Simulation summary

ScTi$_{4}$Zn$_{5}$ (P4/mmm)
functional: DFT-r2SCAN
plasma frequency ω$_{p}$: 2.21 eV
Fermi-surface rms average of v$_{F}$: 2.96 ×10⁵ m/s
resistivity–mean free path product (ρλ): 31.9 ×10⁻¹⁶ Ω m²
ħω_p,min: 1.79 eV
maximum plasma energy ħω_p: 2.39 eV
resistivity scaling figure of merit ρλ for the best axis: 27.1 ×10⁻¹⁶ Ω m²

NaPO$_{3}$NH$_{3}$ (P6$_{3}$)
functional: r²SCAN shifted to the HSE06 gap
absorption threshold for vertical transitions at α = 1 μm⁻¹: 8.16 eV
theoretical absorption onset energy minus bandgap: 1.09 eV
absorption threshold for vertical transitions at α = 10 μm⁻¹: 8.60 eV
absorption coefficient at 589 nm from direct transitions: 0.00 per μm
theoretical maximum power conversion efficiency of a 0.5 μm thick solar cell from direct absorption: 0.0 %

Al$_{5}$Sb$_{3}$Se$_{3}$ (Pmm2)
functional: r²SCAN + spin-orbit coupling
energy separation of the spin-split valence bands: 8 meV
VB spin-splitting coefficient α: 0.48 eV Å
spin-orbit-induced spin splitting in the conduction band: 0.00 meV

La$_{2}$PtSn$_{3}$ (Pmm2)
functional: DFT-r2SCAN
Sn 5s PDOS per atom integrated over occupied states: 1.3
barycentre of the filled part of the Sn 5s band referenced to the Fermi energy: -7.93 eV
Sn 5p PDOS per atom integrated over occupied states: 2.8
barycentre of the filled part of the Sn 5p band referenced to the Fermi energy: -2.85 eV

La$_{3}$Ga$_{2}$Ge$_{3}$ (I4cm)
functional: DFT-r2SCAN
L*: 76
redness (a*): 1
b* (CIELAB color): -2
chroma in the CIE L*a*b* colour space: 2

KNpF$_{6}$ (P-31c)
functional: DFT-r2SCAN
Np spin moment magnitude (with SOC): 1.57 Bohr magnetons
total spin magnetic moment with spin-orbit coupling: 1.78 μB per formula unit

Ti$_{3}$RhIrIn$_{3}$ (P-6)
functional: DFT-r2SCAN
K$_{0}$: 142 GPa

V$_{2}$CrIr$_{2}$CuAl$_{2}$ (P-4m2)
functional: DFT-r2SCAN
V–Cr nearest-neighbor distance: 2.54 Å
V–Ir nearest-neighbor distance: 2.54 Å
Cu–Al nearest-neighbor distance: 2.55 Å
Ir–Al nearest-neighbor distance: 2.55 Å